DFT results

According to HSE06, CaBaF2(11-20) [R-3m] (10.9 Å thick layer) has a WF of 2.15 eV.
According to HSE06, CoZrBC(100) [P4/nmm] (5.0 Å thick layer) has a WF of 4.29 eV.
According to r2SCAN, In2Cu3(0001) [P-3m1] (16.1 Å thick layer) has a WF of 4.21 eV.
According to PBEsol, the (100) surface of Au3InAl [P21/m] (10.8 Å film) (remark: doubtful: the cells may differ in a second way, such as a distortion that only some of them made, so their differences needn't come from the stated change) has a WF of 4.43 eV.
At the HSE06 level, the (110) surface of Mg4In2N [I41/amd] (7.7 Å film) shows a WF of 3.62 eV.
At the v2-sregTM level, GaCoTi2(110) [P4/mmm] (5.9 Å thick layer) shows a WF of 4.18 eV.
At the HISS level, the (100) surface of Be4B [P4/nmm] (5.0 Å film) shows a WF of 4.70 eV.
According to MS-PBEl, a (100) surface slab of AlMn (around 8 Å in thickness, indices relative to the ordered structure's axes, outermost Al exchanged for Ga) has a WF of 4.56 eV.
At the MVS level, the (10-10) surface of Ba2Mg6Sn3 [P-62m] (15.1 Å film) shows a WF of 3.03 eV.
At the HSE06 level, the (0001) surface of Au6GeBi2 [P-3m1] (12.3 Å film) shows a WF of 4.46 eV.
According to r2SCAN, Pd2LaSbP(100) [P4/nmm] (4.5 Å thick layer) has a WF of 4.37 eV.
At the HSE06 level, Cu6Pd5Pt(010) [Cmmm] (18.9 Å thick layer) shows a WF of 5.08 eV.
At the PBEsol level, LaPTe(010) [Pnma] (10.1 Å thick layer) shows a WF of 3.96 eV.
According to PBEsol, BiTeS(110) [C2/m] (16.4 Å thick layer) has a WF of 4.46 eV.
At the r2SCAN level, SrBa(10-10) [P-3m1] (3.7 Å thick layer) shows a WF of 2.41 eV.
At the r2SCAN+SOC level, Bi2Pt(110) [Pnnm] (8.6 Å thick layer) shows a WF of 4.18 eV.